Fe₆GaIn (P4/mmm) by LAK → density of states within about 0.2 eV of the Fermi energy 0.502 states/eV per atom, DOS spin polarization near E_F -38.95 %, largest atomic spin magnetic moment 2.805 Bohr magnetons
Sc₂SiS (R-3m) by HSE06 → density of states within about 0.2 eV of the Fermi energy 0.192 states/eV per atom, average Fermi velocity 6.176 10⁵ m/s
TiSnS₂Se₂ (Cm), -1.6% uniaxial strain parallel to [010] by HSE06+D3(BJ) → density of states within about 0.2 eV of the Fermi energy 0.113 states/eV per atom, strain energy E_s 2.134 meV atom⁻¹, applied uniaxial stress (σ > 0 for tension) -1.841 GPa
EuMnAlIn₂ (P4/mmm) by optB86b-vdW+U → density of states within about 0.2 eV of the Fermi energy 0.406 states/eV per atom, DOS spin polarization near E_F 24.42 %, largest atomic spin magnetic moment 6.773 Bohr magnetons